DFT results

At the r²SCAN level, PbMn2O4 (Ama2) shows a total magnetic moment per atom of 0.0 μ_B/atom. According to GGA-PBE, LiSr(O2)3 (Pm-3) has a total magnetic moment per atom of 0.4 μ_B/atom. At the r²SCAN level, BaI2 (Fd-3m) shows a total magnetic moment per atom of 0.0 μ_B/atom. According to r²SCAN, Sc6ZrGe (P-6m2) has a total magnetic moment per atom of 0.3 μ_B/atom. According to r²SCAN+rVV10, CaCoSi (P4/nmm) has a total magnetic moment per atom of 0.0 μ_B/atom. According to r²SCAN, CsCoP (P4/nmm) (remark: the magnetic order is undecided) has a total magnetic moment per atom of 0.1 μ_B/atom. At the GGA-PBE level, Cs5AuTe2 (P4/nmm) shows a total magnetic moment per atom of 0.0 μ_B/atom. At the r²SCAN level, half-Heusler SmNiBi (remark: 4f moments left out) shows a total magnetic moment per atom of 0.0 μ_B/atom. At the r²SCAN+rVV10 level, aluminum chloride (P21/c) shows a total magnetic moment per atom of 0.0 μ_B/atom. At the HSE level, Ag2RuNbO6 (C2) shows a total magnetic moment per atom of 0.0 μ_B/atom. At the r²SCAN+rVV10 level, Cs2GeS4 (C2/m) shows a total magnetic moment per atom of 0.0 μ_B/atom. At the HSE level, NaLi2PS4 (P-42m) shows a total magnetic moment per atom of 0.0 μ_B/atom. At the r²SCAN+rVV10 level, CH5PO (C2/m) shows a total magnetic moment per atom of 0.0 μ_B/atom. According to GGA-PBE, indium oxybromide (Pmmn) has a total magnetic moment per atom of 0.0 μ_B/atom. At the r²SCAN level, Na3Tl4Bi3 (Cmmm) shows a total magnetic moment per atom of 0.0 μ_B/atom. According to r²SCAN, BaAgBi (P63/mmc) has a total magnetic moment per atom of 0.0 μ_B/atom. According to r²SCAN, HgSbI (Imma) has a total magnetic moment per atom of 0.0 μ_B/atom. At the r²SCAN level, Cs2MgSi4 (F-43m) shows a total magnetic moment per atom of 0.0 μ_B/atom. According to GGA-PBE, Ba2MgCd3Bi4 (P-4m2) has a total magnetic moment per atom of 0.0 μ_B/atom. At the GGA-PBE level, Y3Sc3CoPd2 (P-62m) shows a total magnetic moment per atom of 0.0 μ_B/atom. According to GGA-PBE, CoHf2O5 (Cmcm) has a total magnetic moment per atom of 0.0 μ_B/atom. At the r²SCAN+U level, Fe6O5Cl8 (C2/m) shows a total magnetic moment per atom of 0.0 μ_B/atom. According to GGA-PBEsol, BaMg2Cd2Te5 (P-4m2) has a total magnetic moment per atom of 0.0 μ_B/atom. At the r²SCAN level, Rb2CrSe2 (Ibam) shows a total magnetic moment per atom of 0.0 μ_B/atom. At the GGA-PBE level, ScWC2 (I41/amd) shows a total magnetic moment per atom of 0.0 μ_B/atom. At the r²SCAN+rVV10 level, Eu4Sb2O (I4/mmm) shows a total magnetic moment per atom of 4.0 μ_B/atom. According to r²SCAN, AgPS3 (C2/m) has a total magnetic moment per atom of 0.0 μ_B/atom. At the r²SCAN level, Ta4GeAs3 (Pmm2) shows a total magnetic moment per atom of 0.0 μ_B/atom. According to r²SCAN, KMnCrSe2 (I-4m2) has a total magnetic moment per atom of 0.0 μ_B/atom. At the GGA-PBE level, YAu2 (Fd-3m) shows a total magnetic moment per atom of 0.0 μ_B/atom. At the r²SCAN level, TlAsTeO6 (P-31c) shows a total magnetic moment per atom of 0.0 μ_B/atom. At the r²SCAN+rVV10 level, CsLi4Cl5 (I-4) shows a total magnetic moment per atom of 0.0 μ_B/atom.